DFT results

1. bilayer of a-HfO2 on top of a-In3GaZn2O8, Hf atom (bonded to 5 O at 2.01 to 2.13 Å; 2.3 Å from the defect's centre; 1.0 Å into the amorphous HfO2 from the interface) at an O vacancy (charge 0; 0.4 Å into the amorphous HfO2 from the interface) in a stack: PBEsol ΔSCF on HSE06 geometries (remark: atoms' shifts narrowly missed their lab check; one small model of the interface; the frozen core made Hf's shifts 21% too large in test molecules) core-level Hf 4f binding-energy shift (relative to the mean line inside the amorphous HfO2 without the defect) 0.08 eV, initial-state part of the Hf 4f shift (relative to the mean line inside the amorphous HfO2 without the defect) 0.22 eV, final-state (screening) part of the Hf 4f shift (relative to the mean line inside the amorphous HfO2 without the defect) -0.14 eV
2. amorphous InZnO_x (In/Zn = 2/1), O atom (bonded to 2 In and 2 Zn at 1.94 to 2.24 Å) (the lower in coupling of 2 such), defect-free, melt-quenched sample 7: r²SCAN with semicore states (remark: such values missed their lab check; a learned potential made the glass) quadrupole coupling C_Q of ¹⁷O -2.35 MHz
3. aqueous cleavage of the Si-O bond of Si(OH)F2-OH by F⁻ with NH4⁺, 1 M pre-complexed etchant, +3 explicit H2O, associative route: ωB97M-V/SMD//B3LYP-D4 (remark: this method missed its lab check) gas-phase electronic part of the Gibbs energy barrier at 25 °C 50.5 kJ/mol, continuum solvation part of the Gibbs energy barrier at 25 °C 20.5 kJ/mol, zero-point part of the Gibbs energy barrier at 25 °C -15.3 kJ/mol, thermal enthalpy part of the Gibbs energy barrier at 25 °C -0.1 kJ/mol, entropic (-TΔS) part of the Gibbs energy barrier at 25 °C -0.1 kJ/mol
4. the reactant complex of the gas-phase protolysis Pt(MeCp)(CH3)2(OH) + H2O → Pt(MeCp)(CH3)(OH)2 + CH4, singlet: PBE0-D3(BJ)//ωB97X-D3(BJ) (remark: not checked against measurements) enthalpy at 298 K relative to the separated reactants -41.4 kJ/mol